Computed values

Na4H3F (No. 139)
functional: PBEsol
elastic Debye temperature: 489.9 K

AgCuHgGeS4 (I-4), on the lattice of AgCuHgSnS4
functional: B3PW91
computed band gap: 1.2 eV

Zn2Si2SbAs3 (No. 5)
functional: r2SCAN
computed band gap: 1.0 eV

Au3Cu intermetallic (No. 139), -1.2% (100) biaxial strain
functional: PBEsol
density of states within about 0.2 eV of the Fermi level: 0.284 states/eV per atom
mean Fermi velocity: 11.00 10⁵ m/s
energy relative to the unstrained cell: 0.542 meV/atom
mean in-plane stress, positive in tension: -0.819 GPa

AlSc2Hf intermetallic (No. 123)
functional: rVV10
volume: 21 Å³ per atom

HgZn4SSe4 (No. 160), +0.5% (10-10) biaxial strain
functional: HSE06
lowest optical phonon at the zone centre (negative if imaginary): 26.16 cm⁻¹

lanthanum tin selenide (La2SnSe) (No. 123)
functional: MACE-MPA-0 (machine-learned potential)
lowest optical phonon at the zone centre (negative if imaginary): 58.90 cm⁻¹

Ni6Ge2Si (No. 189)
functional: MACE-MPA-0 (machine-learned potential)
lowest optical phonon at the zone centre (negative if imaginary): 100.2 cm⁻¹